{"compound": "La2Pt3NiIn2", "space_group": "P3m1", "method": "BEEF-vdW", "remark": "doubtful: it includes the strain energy of another functional's geometry", "ΔHf [eV/atom]": -0.77}
{"compound": "Ta3Mn", "space_group": "P4/mmm", "method": "HSE06", "remark": "doubtful: it includes the strain energy of another functional's geometry", "ΔHf [eV/atom]": 0.23}
{"compound": "scandium(III) telluride", "space_group": "Immm", "method": "PET-OMAD-S+D3(BJ) (machine-learned potential)", "ΔHf [eV/atom]": -1.19}
{"compound": "Tl5In3Te4", "space_group": "P3m1", "method": "PET-OMAD-S (machine-learned potential)", "ΔHf [eV/atom]": -0.20}
{"compound": "TiSbP3", "space_group": "Pm", "method": "HSE06", "ΔHf [eV/atom]": -0.23}
{"compound": "La5YAg4", "space_group": "P4/mmm", "method": "r2SCAN+rVV10+SOC", "remark": "doubtful: it includes the strain energy of another functional's geometry", "ΔHf [eV/atom]": -0.19}
{"compound": "Co2Ge3O8", "space_group": "C2/m", "method": "r2SCAN+rVV10", "remark": "doubtful: it includes the strain energy of another functional's geometry", "ΔHf [eV/atom]": -1.63}
{"compound": "CsTlO2", "space_group": "R-3m", "method": "r2SCAN", "ΔHf [eV/atom]": -1.08}
{"compound": "ZrAg5", "space_group": "P4/mmm", "method": "PET-MAD-S 1.6 (machine-learned potential)", "ΔHf [eV/atom]": -0.01}
{"compound": "Na2AgAuPb2Se4", "space_group": "P-1", "method": "SevenNet-l3i5 (machine-learned potential)", "ΔHf [eV/atom]": -0.57}
{"compound": "Cd3Zn2Se3Te2", "space_group": "Cm", "method": "PBEsol", "ΔHf [eV/atom]": -0.50}
{"compound": "In3PSb2", "space_group": "P-3m1", "method": "PBEsol", "ΔHf [eV/atom]": 0.00}